Lu2BeC2 [I4/mmm] by r²SCAN → average volume per atom 14 Å3/atom
Ti3CN2 [P-3m1], double counting: following, bands: r2scan, kelvin: 600, wavelength: 5000 by r2SCAN+DMFT at 600 K with no U on the anions → computed paramagnetic-state gap in the dynamical mean-field theory calculation of optical properties 0.0 eV, DMFT reflectance at 5000 nm 97 %, DMFT-calculated linear absorption coefficient for 5000 nm light 62.3 per μm, ratio of DMFT to DFT optical spectral weight up to 0.5 eV 92 %, DMFT solar absorptance of a flat surface 41.9 %, daylight transmittance of a 10 nm film of the metal from dynamical mean-field theory 59 %
Ba2Zn3F10(11-1) slab [C2/m] by r2SCAN+rVV10 → surface energy per unit area 0.8 J m⁻²
PdAl2 [Fm-3m] by anisotropic Eliashberg theory in r2SCAN → anisotropic Eliashberg T_c (r2SCAN, with any spin-orbit correction) 0.4 K